DFT results

K3Bi5Cu2S10 (Pnnm)
functional: r2SCAN+rVV10
principal component of the electric field gradient at the copper site: 6.11 ×10²¹ V/m²
EFG asymmetry parameter η at the Cu site: 0.06
Cu NQCC (absolute value): 32.5 MHz
highest NQR transition frequency for Cu: 16.3 MHz